Ca3Sc3Sn2TaO14 (P321), at 3 GPa by DFT (PBEsol) -> hole effective mass (harmonic mean over directions) 1.677 m_0
HfZr2Ni4Ge4 (Immm, No. 71), ε_[100] = -1%, uniaxial by DFT (PBEsol) -> electronic density of states near the Fermi level (within about 0.4 eV) 0.437 states/eV per atom, total energy per atom referenced to zero strain 1.035 meV/atom, σ (uniaxial, tension positive) -2.285 GPa
C8H14O6Se2 (P-1, No. 2) by OFR2 (remark: doubtful) -> CBM effective mass 1.90 m_0
HfSnS3Se (Cm, No. 8), ε_[010] = -1.6%, uniaxial by v2-sregTM -> electronic density of states near the Fermi level (within about 0.2 eV) 0.088 states/eV per atom
C20H16Br2 (P-1, No. 2), biaxial ε∥ = +0.75%, (001) plane by HISS -> calculated direct gap Eg,dir 4.705 eV
TaTiCoIn (P4mm) by DFT-LDA (remark: doubtful) -> atomic volume 15 A^3/atom
DyAgCu4 (F-43m), on the lattice of UAgCu4 by LDA+U (remark: doubtful: the run may have ended in a false, metastable or unconverged electronic or spin state) -> total magnetic moment per atom 0.8 Bohr magnetons per atom; vs experimental value: unstrained DyAgCu4 (AuBe5 type, F-43m): saturation moment per atom = 1.47 μB (polycrystal, 4.2 K, extrapolated to infinite field, Faraday magnetization)
DyCuNiGe2 (I-4m2, No. 119), ε_[100] = -1.5%, uniaxial by MACE-MPA-0 (machine-learned potential) -> atomic volume 16 A^3/atom
Ca2PdAu3In2 (P3m1), at 2 GPa by PBEsol+SOC -> calculated energy gap 0.0 eV
Pb2MgSn2S5 (R-3m, No. 166) by TPSS (remark: doubtful: it includes the strain energy of another functional's geometry) -> ΔHf -0.7 eV atom⁻¹
Pb3MoO6 (C2/m), -1% biaxial strain in the (001) plane by DFT (PBEsol) -> hole effective mass (harmonic mean over directions) 0.551 m_0, median optical transition energy 3.942 eV, total energy per atom referenced to zero strain 1.191 meV/atom, average in-plane normal stress (+ tensile, − compressive) -1.150 GPa
C2H4N2Te2 (P21/c, No. 14) by HSE06+D3(BJ) (remark: doubtful: it includes the strain energy of another functional's geometry) -> ΔHf 0.3 eV atom⁻¹